| Compound | Theory | Remark | Electron barrier [eV] | Hole barrier [eV] |
|---|---|---|---|---|
| P-6m2 WN(0001) on Fd-3m Ca2Ta2O7(110) | r²SCAN+rVV10 with HSE06 band edges | this method failed a lab check: a barrier's change between two metals on one substrate | 1.56 | 2.15 |